Simulation summary

compound	space group	theory	remark	mixing enthalpy with respect to Pmn21 CaBi2O6 and Pmn21 CdBi2O6 [meV per atom]
Bi4CaCdO12	#6	r2SCAN	doubtful: the cell and its end members may not have kept one structure	-0.034